DFT results

- Ir(111)-(2×2) with 0.25 ML of O in fcc sites, I atom (bonded to H, and to Ir of the surface; donating an H bond to O) of intact adsorbed HI, coverage 0.98 per nm²: r2SCAN on r2SCAN+rVV10 geometries (remark: at best metastable, as a reacted form is lower) ground-state QTAIM charge of I 0.29 e, final-state Bader charge of I, including the core-hole charge 0.43 e, gain in QTAIM electron population of the adsorbate due to the core hole (exaggerates the charge transfer) 0.69
- β-Si3N4 (0001) with surface densities of 6.0 nm⁻² for NH2 and 6.0 nm⁻² for NH, I atom (in H7HfIN3Si; bonded to Si) of the adsorbed product of the step Hf-N-H* + SiH2I2 → Hf-N-SiH2I* + HI (earlier: HfCl4 binds at N-H and loses Cl as HCl, then NH3 replaces the grafted group's Cl with NH2, releasing HCl (three times)), coverage 0.67 per nm²: r2SCAN on r2SCAN+rVV10 geometries (remark: the product may have lower forms) ground-state QTAIM charge of I -0.64 e, final-state Bader charge of I, including the core-hole charge 0.08 e, gain in QTAIM electron population of the adsorbate due to the core hole (exaggerates the charge transfer) 0.12
- Si(100)-(2×1), with one H on each dimer atom, I atom (in H2ISi; bonded to Si) of the adsorbed product of the step Si-H* + SiH2I2 → Si-SiH2I* + HI, coverage 0.85 per nm²: r2SCAN on r2SCAN+rVV10 geometries (remark: the product may have lower forms) ground-state QTAIM charge of I -0.56 e, final-state Bader charge of I, including the core-hole charge 0.10 e, gain in QTAIM electron population of the adsorbate due to the core hole (exaggerates the charge transfer) 0.48
- gaseous tantalum pentaiodide (TaI5), I atom (bonded to Ta; I-Ta 2.71 Å; one of 2 alike), isolated molecule: r2SCAN on r2SCAN+rVV10 geometries ground-state QTAIM charge of I -0.39 e, final-state Bader charge of I, including the core-hole charge 0.13 e
- adsorbate-free Ru(0001), I atom (bonded to H, and to Ru of the surface) of intact adsorbed HI, coverage 0.99 per nm²: r2SCAN on r2SCAN+rVV10 geometries (remark: at best metastable, as a reacted form is lower) ground-state QTAIM charge of I 0.16 e, final-state Bader charge of I, including the core-hole charge 0.31 e, gain in QTAIM electron population of the adsorbate due to the core hole (exaggerates the charge transfer) 0.81
- bare Cu(111), I atom (bonded to 3 Cu of the surface) of adsorbed atomic I, coverage 1.14 per nm²: r2SCAN on r2SCAN+rVV10 geometries ground-state QTAIM charge of I -0.30 e, final-state Bader charge of I, including the core-hole charge 0.05 e, gain in QTAIM electron population of the adsorbate due to the core hole (exaggerates the charge transfer) 0.65
- amorphous Al2O3 with 7.2 OH per nm², I atom (bonded to Hf, and to Al of the surface) of intact adsorbed HfI4, coverage 0.90 per nm²: r2SCAN on r2SCAN+rVV10 geometries (remark: one small patch, and a learned potential made the glass; the surface is metastable, as it has a lower form; a bond of the surface opens) ground-state QTAIM charge of I -0.62 e, final-state Bader charge of I, including the core-hole charge 0.06 e, gain in QTAIM electron population of the adsorbate due to the core hole (exaggerates the charge transfer) 0.16
- gaseous silicon tetraiodide (SiI4), I atom (bonded to Si; one of 4 alike), isolated molecule: r2SCAN on r2SCAN+rVV10 geometries ground-state QTAIM charge of I -0.48 e, final-state Bader charge of I, including the core-hole charge 0.13 e